At the LAK on r²SCAN geometries level, an O atom (bonded to 1 In and 3 Zn; 2.89 Å from the defect) at an O vacancy holding one H (charge +1; as H on metal; the missing O was bonded to 2 In and 2 Zn; nearest metals Zn at 1.7 Å, In at 2.0 Å, In at 2.6 Å, Zn at 2.8 Å and Zn at 3.0 Å) in amorphous In-Ga-Zn oxide (In:Ga:Zn = 5:1:6) (remark: such values missed their lab check; a learned potential made the glass) shows a ¹⁷O C_Q of 2.54 MHz.

According to HSE06 on r²SCAN geometries, an O atom (bonded to 1 Ga and 3 Zn; to 2 Ga and 1 Zn without the defect; 2.22 Å from the defect) at an O vacancy with one H 3.7 Å away (charge -1; as H on metal; the missing O was bonded to 2 Ga and 1 Zn; the metals nearest to the vacant site are Zn at 1.4 Å, In at 1.9 Å, Zn at 2.3 Å, Ga at 3.0 Å and Zn at 3.3 Å) in amorphous indium gallium zinc oxide with an atomic ratio of In:Ga:Zn = 1:1:2 (remark: such values missed their lab check; a learned potential made the glass; metals trap two of the electrons, and in HSE06 such forms are almost never as stable as charge +1) has a ¹⁷O C_Q of 3.12 MHz.